First-principles data

gas-phase dissociative ionization e⁻ + InMe(NMe2)2 → InMe(NMe2)⁺ + NMe2 + 2 e⁻ by PBE0-D3(BJ)//ωB97X-D3(BJ) (remark: not checked against measurements) -> 0 K thermochemical limit for the reaction 8.42 eV
the gas-phase ion-pair formation e⁻ + Ir(OAc)3 → Ir(OAc)2⁺ + OAc⁻ + e⁻ by PBE0-D3(BJ)//ωB97X-D3(BJ) (remark: not checked against measurements) -> 0 K thermochemical limit for the reaction 8.09 eV
the gas-phase ion-pair formation e⁻ + MoF5(NCO) → MoF4(NCO)⁺ + F⁻ + e⁻ by PBE0-D3(BJ)//ωB97X-D3(BJ) (remark: not checked against measurements) -> 0 K thermochemical limit for the reaction 9.59 eV
the gas-phase dissociative electron attachment e⁻ + MoCl4(OtBu) → MoCl4 + OtBu⁻ by PBE0-D3(BJ)//ωB97X-D3(BJ) (remark: not checked against measurements) -> 0 K thermochemical limit for the reaction 0.74 eV
electron-impact cracking of SnOF2 gas to SnOF⁺ + F + 2e⁻ by B2GP-PLYP-D3(BJ)//ωB97X-D3(BJ) (remark: not checked against measurements; a ground state's spin is unsure) -> 0 K thermochemical limit for the reaction 13.71 eV
dipolar dissociation (DD) channel e⁻ + SbHBr → H⁻ + [SbBr]⁺ + e⁻ (gas phase) by CCSD(T)//ωB97X-D3(BJ) (remark: not checked against measurements) -> 0 K thermochemical limit for the reaction 9.97 eV
the gas-phase dissociative ionization e⁻ + (CH2SiCl2)2 → C2H3Cl4Si2⁺ (SMILES Cl[Si]1(Cl)[CH][Si](Cl)(Cl)C1) (rearranged) + H + 2 e⁻, parent molecule: 1,1,3,3-tetrachloro-1,3-disilacyclobutane by CCSD(T)//ωB97X-D3(BJ) (remark: not checked against measurements) -> 0 K thermochemical limit for the reaction 12.71 eV
gas-phase dissociative electron attachment e⁻ + MoEtCl → MoCl⁻ + C2H5 by B2GP-PLYP-D3(BJ)//ωB97X-D3(BJ) (remark: not checked against measurements; a ground state's spin is unsure) -> 0 K thermochemical limit for the reaction 1.45 eV